orthorhombic Al₃Ga₄InMn₄ in Imm2, no. 44 by DFT-PBEsol => mixing enthalpy with respect to Amm2 MnGaAl and Amm2 MnGaIn 13.41 meV atom⁻¹, Poisson's ratio (Voigt–Reuss–Hill average) 0.230, longitudinal acoustic velocity (polycrystalline average) 5.806 km s⁻¹, S-wave velocity of the polycrystalline material 3.438 km s⁻¹, θD^el 450.1 K